When hydrogen replacing antimony (HSb) in ordered AlSb0.5As0.5 [#115] (ordered alloy, elemental reference states for all atomic chemical potentials) is calculated with HSE06 hybrid DFT (remark: not checked against measurements), the midgap formation energy is 2.31 eV, the equilibrium charge state for a mid-gap Fermi level is 0.00 e, the formation energy in the +2 charge state with the Fermi level at the valence band maximum is 1.79 eV and the formation energy in the 0 charge state with the Fermi level at the valence band maximum is 2.31 eV. When wurtzite GaN with Sr on 4.17% of the cation sites and Ge on 4.17% of the cation sites (stress-free, one quasi-random Ga44Sr2Ge2N48 cell) is calculated with DFT-LDA (remark: not checked against measurements), the static k value perpendicular to the c-axis at fixed strain is 10.13 and the low-frequency dielectric constant for E ∥ c, clamped cell is 11.21.